Task: estimate the HSE06+SOC result for free carriers (electrons) in churchite-type YPO4·2H2O.
Answer: absolute Seebeck coefficient S(T = 900 K) at doping level N = 1e+18 cm⁻³ -573 uV/K, absolute Seebeck coefficient S(T = 900 K) at doping level N = 1e+19 cm⁻³ -376 uV/K, absolute Seebeck coefficient S(T = 900 K) at doping level N = 1e+20 cm⁻³ -192 uV/K and absolute Seebeck coefficient S(T = 900 K) at doping level N = 1e+21 cm⁻³ -72 uV/K

Q: What does r2SCAN+SOC give for free carriers (electrons) in Zr2TiSnO8 (space group No. 3)?
A: The absolute Seebeck coefficient S(T = 900 K) at doping level N = 1e+18 cm⁻³ is -797 uV/K, the absolute Seebeck coefficient S(T = 900 K) at doping level N = 1e+19 cm⁻³ is -598 uV/K, the absolute Seebeck coefficient S(T = 900 K) at doping level N = 1e+20 cm⁻³ is -400 uV/K and the absolute Seebeck coefficient S(T = 900 K) at doping level N = 1e+21 cm⁻³ is -200 uV/K.

Task: estimate the HSE06+SOC result for holes in Y4SnTe4 (space group C2/m).
Answer: absolute Seebeck coefficient S(T = 900 K) at doping level N = 1e+18 cm⁻³ -54 uV/K, absolute Seebeck coefficient S(T = 900 K) at doping level N = 1e+19 cm⁻³ -51 uV/K, absolute Seebeck coefficient S(T = 900 K) at doping level N = 1e+20 cm⁻³ -16 uV/K and absolute Seebeck coefficient S(T = 900 K) at doping level N = 1e+21 cm⁻³ 44 uV/K

Q: What does HSE06+SOC give for free carriers (electrons) in cadmium silicon phosphide chalcopyrite?
A: The absolute Seebeck coefficient S(T = 900 K) at doping level N = 1e+18 cm⁻³ is -545 uV/K, the absolute Seebeck coefficient S(T = 900 K) at doping level N = 1e+19 cm⁻³ is -352 uV/K, the absolute Seebeck coefficient S(T = 900 K) at doping level N = 1e+20 cm⁻³ is -192 uV/K and the absolute Seebeck coefficient S(T = 900 K) at doping level N = 1e+21 cm⁻³ is -93 uV/K.